Formula & System & Method & Remark & Thermodynamic transition level ε(+2/0) relative to the 4H-SiC valence band maximum [eV] \\
\hline
O vacancy near the interface of SiO$_{2}$ on polar 4H-SiC surfaces & d = 3.4 Å into a-SiO$_{2}$ from interface 1, 4H-SiC(0001) Si face / a-SiO$_{2}$, 2 Si nearest neighbors & TASK & one site in one model; the same calculation in HSE06 missed its lab check & 0.31 \\